Simulation summary

wurtzite AlN (#186) (under biaxial strain of -2.4% in the (11-20) plane, other dimensions fixed) was studied in vdW-DF2, where its E_strained − E_unstrained equals 18.08 meV atom⁻¹ and its mean in-plane stress (negative in compression) equals -11.29 GPa.